DFT results

WC (P-6m2, hexagonal), Ni dissolved, rich limits set by the pure elements or spontaneous vacancies, ignoring other compounds by PBEsol on r²SCAN geometries (remark: not checked against measurements) => equilibrium activation energy for diffusion by the interstitial mechanism, relative to its most stable site (W-rich limit) 5.60 eV, equilibrium activation energy for diffusion by the interstitial mechanism, relative to its most stable site (C-rich limit) 6.09 eV
Al2O3/SiO2 bilayer on (001) silicon, O atom (bonded to 2 Si at 1.61 to 1.65 Å with an angle of 138°; 3.4 Å from the defect's centre; 0.8 Å into the amorphous SiO2 from the Si/SiO2 interface at the channel's lower face) at a Si dangling bond (backed by three Si) (charge 0; spin moment 1 μB; 0.7 Å into the Si from the Si/SiO2 interface at the channel's lower face) in a stack by PBEsol ΔSCF on HSE06 geometries (remark: atoms' shifts narrowly missed their lab check; one small model of the interface; the mean of any spin-split line) => shift in the oxygen 1s binding energy from its average in the interior of the amorphous SiO2 on the channel's upper face in the structure without the defect -1.04 eV
hydroxylated α-Al2O3(0001), with 15.3 bridging OH per nm², reaction O-H* + (O)2Hf(NEtMe)2* → (O)3Hf(NEtMe)* + HNEtMe (later ligand exchange; following O-H* + Hf(NEtMe)4 → O-Hf(NEtMe)3* + HNEtMe and then O-H* + O-Hf(NEtMe)3* → (O)2Hf(NEtMe)2* + HNEtMe; the grafted Hf is bonded to two O and one OH of the surface), 1.37 nm² cell by r²SCAN+rVV10 => TS distance between the H and N atoms that become bonded 1.42 Å, TS bond length of the O–H bond that is cleaved 1.13 Å, TS bond length of the Hf–N bond that is cleaved 2.23 Å, minimum possible magnitude of the imaginary frequency at the saddle point 563 cm^-1
isolated Mo atom dissolved interstitially in an amorphous Si-rich SiN:H dielectric (H atomic fraction 13%), charge +1, Fermi level at mid-gap, mean over cells' lowest sites by r2SCAN (remark: not checked against measurements; the glass is a bond-switching model) => dissolution energy relative to bulk Mo 2.55 eV, solution energy relative to a free Mo atom -3.06 eV
Hf0.5Zr0.5O2 in the tetragonal P42/nmc structure with Ba replacing 3.12% of the cations, charge-balanced by vacancies on 1.56% of the O sites, clamped to the polar phase's (111) plane at +1% biaxial strain, in its own lowest orientation, one quasi-random Zr16Hf15BaO63 cell by r²SCAN+rVV10 (remark: the tetragonal cell is distorted, and is tetragonal only on average) => effective coordination number (ECN) of Ba 8.1, average bond distance of Ba to its bonded neighbors 2.633 Å, effective coordination number (ECN) of Hf 6.6, average bond distance of Hf to its bonded neighbors 2.135 Å, effective coordination number (ECN) of Zr 6.7, average bond distance of Zr to its bonded neighbors 2.160 Å
substrate-free ZrO2 film 6 cation layers thick, cut parallel to the (-111) plane of the monoclinic P21/c crystal, with 2 H2O taken up on each face per 44 Å² cell by r²SCAN+rVV10 (remark: not checked against measurements) => mean d(M–O_3c) at the surface 2.14 Å, mean Bader charge q_B of μ_3-O at the surface -1.32 e, mean d(M–O_4c) at the surface 2.19 Å, mean Bader charge q_B of μ_4-O at the surface -1.36 e, mean surface M–(μ_1-OH) distance 2.10 Å, mean Bader charge of surface μ_1-OH -0.69 e
δ-Ni2Al3 (P-3m1) by r2SCAN (remark: not checked against measurements) => A_FS (sum of spin-up and spin-down) 21.4 Å⁻², v_F (Fermi-surface average) 8.38 ×10⁵ m/s, Fermi-level DOS per atom 0.237 states/(eV atom)
amorphous indium gallium zinc oxide with an atomic ratio of In:Ga:Zn = 1:3:6, O atom (bonded to 1 Ga and 3 Zn; 3.10 Å from the defect) at an O vacancy (charge +2; the missing O was bonded to 1 In and 2 Zn; nearest metals In at 2.3 Å, Zn at 2.6 Å, Zn at 2.9 Å, Zn at 2.9 Å and Zn at 3.1 Å) by r2SCAN (remark: such values missed their lab check; a learned potential made the glass) => ¹⁷O quadrupolar coupling constant C_Q 0.59 MHz, asymmetry parameter of the nuclear quadrupole interaction 0.58
the reaction SiClF* → SiF* + Cl* on Si-terminated PtSi(011) (axes b < a < c) by RPBE//rev-vdW-DF2 => activation energy (E_a) relative to the adsorbed reactant state 0.49 eV
amorphous SiO2 with 4.1 OH per nm², reaction Ru(acac)2(CO)2 → Ru(acac)2(CO)* + CO (Ru(acac)2(CO)2 = bis(acetylacetonato)dicarbonylruthenium) at a full inhibitor layer of bis(dimethylamino)dimethylsilane (bound by SiMe2(NMe2)2 + H* → SiC4H12N* + C2H7N; 2.1 per nm²), less one molecule per cell,, 1.45 nm² cell by r²SCAN+rVV10 (remark: not checked against measurements; an unconfirmed saddle; one patch of a glass that a learned potential made; the reference layer relaxed to a lower form; the slab has a lower form) => transition-state energy relative to the separated reactants 1.41 eV, activation barrier from the adsorbed state 2.49 eV, transition-state destabilization by the inhibitor (positive if raised), inhibited minus uninhibited surface at their respective best sites 0.60 eV
c-In2O3, As at the O position (As_O), charge +1, atom: O with 1 As at 1.88 Å and 2 In at 2.20 to 2.21 Å, 1.9 Å from the defect by r²SCAN ΔSCF (remark: such values missed their lab check) => ΔE_B(O 1s) relative to the perfect crystal 1.15 eV, initial-state O 1s binding-energy shift with respect to the pristine crystal 1.31 eV, core-hole screening component of the oxygen 1s XPS chemical shift vs. the defect-free crystal -0.16 eV
removal of PH3 from gaseous InCl3(PH3) to leave InCl3 by CCSD(T)//ωB97X-D3(BJ) (remark: not checked against measurements) => bond dissociation energy at 0 K 0.69 eV
wurtzite AlN with Lu on 25% of the cation sites, stress-free, one quasi-random Al36Lu12N48 cell by r2SCAN => piezoelectrically stiffened longitudinal sound velocity along the c axis 7.36 km/s
InGaZnO4 (R3m) with Sn on 4% of the In sites (4.9×10²⁰ cm⁻³), crystal with Ga and Zn in separate layers, periodic array of neutral dopants, at the undoped r2SCAN lattice, no spin-orbit coupling by r2SCAN (remark: not checked against measurements) => number of conduction-band electrons per donor 1
[MoCl(H2O)5]²⁺ dissolved in water, octahedral, quartet by ωB97M-V/SMD//B3LYP-D4 with 12 explicit outer waters => net IAO charge on the outer-sphere waters 0.78 e
amorphous indium gallium zinc oxide with an atomic ratio of In:Ga:Zn = 2:1:1, O atom (bonded to 2 In, 1 Ga and 1 Zn at 1.86 to 2.50 Å), defect-free, quenched sample 7 by HSE06 on r²SCAN geometries (remark: such values missed their lab check; a learned potential made the glass; the sign means little, as η is near 1) => ¹⁷O quadrupolar coupling constant C_Q -3.39 MHz